{"compound": "reaction Mo(CH3C(CH2)(CH3)N)((CH3)3CN)* → Mo((CH3)3CN)* + CH3C(CH2)(CH3)N* on Si-terminated tetragonal MoSi2(112)", "method": "harmonic transition-state theory on rev-vdW-DF2", "remark": "this method missed its lab check on barriers; the surface itself rearranges; a much lower path may exist; no saddle, and the path may rise further", "log10 of the site-normalized backward rate constant in s⁻¹ at unit coverages, 300 °C": 2.7}